| Formula | Symmetry | System | experimental value | Theory | Remark | Result |
|---|---|---|---|---|---|---|
| Ag2PtH4 | I4/mmm | - | - | DFT-PBEsol | - | density of states within about 0.2 eV of the Fermi level 0.049 states/eV per atom |
| TiPdSi2 | P2_1/m, no. 11 | -1.6% biaxial strain in the (100) plane | - | revPBE | - | density of states within about 0.2 eV of the Fermi level 0.341 states/eV per atom |
| CoNiAl | I4mm, no. 107 | +3% uniaxial strain along [110] | - | DFT-PBE | - | density of states within about 0.2 eV of the Fermi level 1.364 states/eV per atom; mean Fermi velocity 1.894 10⁵ m/s; spin polarisation near the Fermi level -64.33 %; largest spin moment on one atom 1.041 μB; energy relative to the unstrained cell 4.710 meV/atom; uniaxial stress, positive in tension 4.558 GPa |
| Hf2ZrSe3Te3 | P3m1, no. 156 | - | - | DFT-PBEsol | - | density of states within about 0.2 eV of the Fermi level 0.248 states/eV per atom |
| TiCrC2 | R-3m | -1.6% biaxial strain in the (0001) plane | - | DFT-PBE | - | density of states within about 0.2 eV of the Fermi level 0.434 states/eV per atom; mean Fermi velocity 3.024 10⁵ m/s |
| Hf2Ti3N5 | I4/mmm, no. 139 | - | - | DFT (LDA) | - | density of states within about 0.2 eV of the Fermi level 0.412 states/eV per atom |
| MnS | P6_3/mmc, no. 194 | - | MnS (α, Fm-3m): ordered moment = 5 μB (for Mn, low temperature, neutron diffraction) | PW91 | not the ground state | density of states within about 0.2 eV of the Fermi level 0.639 states/eV per atom; mean Fermi velocity 3.669 10⁵ m/s; spin polarisation near the Fermi level -16.35 %; largest spin moment on one atom 2.255 μB |
| InScMn2O6 | P-3m1, no. 164 | spins ferromagnetic | - | optB88-vdW | - | density of states within about 0.2 eV of the Fermi level 0.145 states/eV per atom; spin polarisation near the Fermi level -33.81 %; largest spin moment on one atom 3.367 μB |
| WMo | R-3m | - | - | DFT-r2SCAN | - | density of states within about 0.2 eV of the Fermi level 0.715 states/eV per atom; mean Fermi velocity 6.946 10⁵ m/s; energy relative to the Cmme structure 427.7 meV/atom |
| ReSTe | P-6m2, no. 187 | - | - | DFT (LDA) | - | density of states within about 0.2 eV of the Fermi level 0.849 states/eV per atom |
| CuInO2 | P4mm, no. 99 | - | - | PBE+D4 | - | density of states within about 0.2 eV of the Fermi level 0.386 states/eV per atom |
| TaNb | R-3m | - | - | DFT-r2SCAN | - | density of states within about 0.2 eV of the Fermi level 1.276 states/eV per atom; mean Fermi velocity 4.786 10⁵ m/s |